[r²SCAN+rVV10] amorphous Sn56Zn23In21 oxide (remark: a learned potential made the glass): Cahill minimum lattice thermal conductivity at room temperature = 0.92 W/m·K, high-temperature k_min from the Cahill model = 1.0 W/m·K, longitudinal wave velocity = 5.05 km/s, shear wave speed = 2.57 km/s
[r²SCAN+rVV10] amorphous Ge8In5Se87 (remark: a learned potential made the glass; its conductivities tend to be high): Cahill minimum lattice thermal conductivity at room temperature = 0.25 W/m·K, high-temperature k_min from the Cahill model = 0.25 W/m·K, longitudinal wave velocity = 2.10 km/s, shear wave speed = 1.13 km/s